Calculated properties

When interstitial B (B_i) in tetragonal Ta (P4_2/mnm) (B2H6/H2 atmosphere at 1 bar per gas, in the absence of compound formation) is calculated with PBEsol on rescaled r²SCAN geometries (remark: the same calculation in r2SCAN missed its lab check on heats of solution; beyond the dilute limit, so only a formal value), the base-10 logarithm of the solid solubility of boron at 100 °C in atoms per matrix atom is 11.3, the base-10 logarithm of the solid solubility of boron at 400 °C in atoms per matrix atom is 8.3 and the base-10 logarithm of the solid solubility of boron at 800 °C in atoms per matrix atom is 7.1.
We ran r²SCAN+rVV10 on rescaled r²SCAN geometries on one boron atom captured by a single vacancy in cubic V (Im-3m) (equilibrated vacancies, P_B2H6 = P_H2 = 1 bar, provided no compound phase forms) (remark: not checked against measurements; run without spin, though r2SCAN would give the crystal moments; beyond the dilute limit, so only a formal value) and found that its base-10 logarithm of the solid solubility of boron at 100 °C in atoms per matrix atom is 4.5, its base-10 logarithm of the solid solubility of boron at 400 °C in atoms per matrix atom is 5.2 and its base-10 logarithm of the solid solubility of boron at 800 °C in atoms per matrix atom is 5.7.